Computed values

When Cu$_{Al}^{0}$ in cubic TiIrCuAl (F$\bar{4}$3m) (relative to the pure elements, supercell of 32 atoms) is calculated with r2SCAN, the formation energy is 1.65 eV.
We ran HSE06 on V$_{Hf}^{0}$ in orthorhombic ordered Hf$_{0.5}$Ti$_{0.5}$SiO$_4$ (C222) (relative to the pure elements, supercell of 48 atoms) and found that its formation energy is 16.18 eV.
When V$_{Al}^{0}$ (next to 6 Al, 3 Cu and 3 Pt) in rhombohedral Pt$_2$Cu$_3$Al$_2$ (R3m) (relative to the pure elements, supercell of 28 atoms) is calculated with r2SCAN+D3(BJ)-ATM (remark: doubtful: it includes the strain energy of another functional's geometry), the formation energy is 1.55 eV.
We ran r2SCAN on V$_{Sb}^{0}$ in tetragonal Ca$_4$GaSb (P4/mmm) (relative to the pure elements, supercell of 24 atoms) and found that its formation energy is 4.17 eV.
When a neutral Zr vacancy in ZrRh2Cu (P4/mmm) (32-atom cell, from the pure elements) is calculated with HSE06 (remark: doubtful: it includes the strain energy of another functional's geometry), the formation energy is 5.92 eV.
When As$_{Pd}^{0}$ (12-fold site) in tetragonal MgPd$_7$As$_2$Te$_2$ (I4/mmm) (relative to the pure elements, supercell of 24 atoms) is calculated with TM (remark: doubtful: it includes the strain energy of another functional's geometry), the formation energy is 0.20 eV.
We ran PET-OMat-S (machine-learned potential) on Al$_{Sb}^{0}$ in orthorhombic Al$_6$As$_5$Sb (Pmm2) (relative to the pure elements, supercell of 72 atoms) and found that its formation energy is 2.25 eV.
We ran HSE06 on V$_{Co}^{0}$ in tetragonal Cr$_2$CoB$_2$ (P4/mbm) (relative to the pure elements, supercell of 40 atoms) (remark: doubtful: it includes the strain energy of another functional's geometry) and found that its formation energy is 2.54 eV.
When a neutral Te-on-S antisite defect (Te_S) (site 3 of 3) in Mo3ReS6Te2 (Pmm2, #25) (24-atom simulation cell, with respect to the elemental phases) is calculated with r2SCAN (remark: doubtful: it includes the strain energy of another functional's geometry), the formation energy is 1.21 eV.
We ran r2SCAN+SOC on V$_{Ag}^{0}$ (5-fold site) in tetragonal LaAg$_2$Al$_2$ (P4/nmm) (relative to the pure elements, supercell of 40 atoms) and found that its formation energy is 1.09 eV.
When a neutral S vacancy (site 4 of 5) in Mo3SnS5Se3 (P3m1) (36-atom cell, from the pure elements) is calculated with HSE06+D3(BJ) (remark: doubtful: it includes the strain energy of another functional's geometry), the formation energy is -0.44 eV.
We ran SevenNet-0 (machine-learned potential) on a neutral Al vacancy (next to 1 As and 3 Sb) in Ga3AlAs3Sb (R3m) (48-atom cell, from the pure elements) and found that its formation energy is 1.08 eV.
When V$_{Si}^{0}$ (site 2 of 5) in hexagonal GeSi$_5$ (P$\bar{6}$m2) (Ge-rich case, periodic cell with 48 atoms) is calculated with HSE06 (remark: doubtful: it includes the strain energy of another functional's geometry), the formation energy is 2.96 eV.
We ran PBEsol on a neutral Pd vacancy (site 3 of 5) in MgPd14In (P4/mmm) (32-atom cell, from the pure elements) (remark: doubtful) and found that its formation energy is 1.64 eV.
When V$_{Pt}^{0}$ in tetragonal PtAg$_5$ (P4/mmm) (Pt-rich case, periodic cell with 24 atoms) is calculated with BLYP (remark: doubtful: it includes the strain energy of another functional's geometry), the formation energy is -0.06 eV.
We ran r2SCAN+SOC on Al$_{i}^{0}$ in trigonal Sc$_3$ZnAl$_3$Ge$_2$ (P31m) (relative to the pure elements, supercell of 27 atoms) (remark: doubtful: it includes the strain energy of another functional's geometry) and found that its formation energy is 3.80 eV.
We ran LDA on V$_{Sn}^{0}$ in orthorhombic Y$_5$Ni$_2$Sn (Fmmm) (relative to the pure elements, supercell of 32 atoms) (remark: doubtful: it includes the strain energy of another functional's geometry) and found that its formation energy is 3.24 eV.
When V$_{Ca}^{0}$ (5-fold site) in tetragonal Ca$_5$Ge$_3$ (I4/mcm) (Ge-rich case, periodic cell with 32 atoms) is calculated with PET-OMat-S (machine-learned potential), the formation energy is 1.08 eV.
When V$_{Ag}^{0}$ (site 5 of 7) in orthorhombic AuAg$_{14}$Zn (Amm2) (relative to the pure elements, supercell of 32 atoms) is calculated with PBEsol, the formation energy is 0.93 eV.
We ran HSE06 on a neutral O interstitial in La2CoCuO6 (R-3) (40-atom cell, from the pure elements) (remark: doubtful: it includes the strain energy of another functional's geometry) and found that its formation energy is 2.41 eV.
We ran PBEsol on the neutral vanadium self-interstitial in rhombohedral VRuCoSi$_3$ (R3m) (relative to the pure elements, supercell of 24 atoms) (remark: doubtful: a reported test of magnetic order or of stability may not show what is said of it) and found that its formation energy is -1.88 eV.
When V$_{Pd}^{0}$ in cubic RhPdCuIn (F$\bar{4}$3m) (relative to the pure elements, supercell of 32 atoms) is calculated with HSE06 (remark: doubtful: it includes the strain energy of another functional's geometry), the formation energy is 1.62 eV.
We ran HSE06 on Pd$_{Ag}^{0}$ (next to 4 Ag and 8 Pd) in monoclinic Pd$_6$Ag$_5$Sn (P2/m) (relative to the pure elements, supercell of 24 atoms) (remark: doubtful: it includes the strain energy of another functional's geometry) and found that its formation energy is 0.20 eV.
We ran AM05 on As$_{Al}^{0}$ (next to 2 As and 2 Sb) in orthorhombic ordered In$_{0.5}$Al$_{0.5}$As$_{0.375}$Sb$_{0.625}$ (Fmm2) (relative to the pure elements, supercell of 32 atoms) (remark: doubtful: it includes the strain energy of another functional's geometry) and found that its formation energy is 1.45 eV.
When V$_{N}^{0}$ (next to 2 Ti and 4 Zr) in monoclinic Zr$_2$TiN$_2$ (C2/m) (relative to the pure elements, supercell of 30 atoms) is calculated with optPBE-vdW (remark: doubtful: it includes the strain energy of another functional's geometry), the formation energy is 4.18 eV.
When V$_{Sc}^{0}$ in tetragonal Sc$_2$Cu$_2$Bi (P4/mbm) (relative to the pure elements, supercell of 30 atoms) is calculated with r2SCAN, the formation energy is 2.96 eV.
When V$_{Au}^{0}$ in cubic ZrAuCu$_4$ (F$\bar{4}$3m) (relative to the pure elements, supercell of 24 atoms) is calculated with MACE-MPA-0 (machine-learned potential), the formation energy is 2.44 eV.
When a neutral B interstitial in Al5Ge (Cmmm) (36-atom cell, Ge-rich) is calculated with r2SCAN+SOC (remark: doubtful: it includes the strain energy of another functional's geometry), the formation energy is 0.95 eV.
We ran HSE06 on Pt$_{i}^{0}$ in monoclinic PtPd$_3$Se$_8$ (C2/m) (relative to the pure elements, supercell of 36 atoms) (remark: doubtful: it includes the strain energy of another functional's geometry) and found that its formation energy is 0.01 eV.
When V$_{S}^{0}$ (site 1 of 2) in trigonal Pt$_3$S$_2$Se$_2$Te$_2$ (P3m1) (relative to the pure elements, supercell of 36 atoms) is calculated with MACE-MPA-0 (machine-learned potential) (remark: doubtful: it includes the strain energy of another functional's geometry), the formation energy is 1.01 eV.
When Cu$_{i}^{0}$ in tetragonal ordered ZrCuSiAs$_{0.5}$P$_{0.5}$ (P4mm) (relative to the pure elements, supercell of 32 atoms) is calculated with PET-OMAD-S (machine-learned potential), the formation energy is 1.09 eV.
When V$_{Ir}^{0}$ (site 3 of 3) in orthorhombic La$_4$Ir$_3$Cu (Pmm2) (relative to the pure elements, supercell of 32 atoms) is calculated with r2SCAN, the formation energy is 1.46 eV.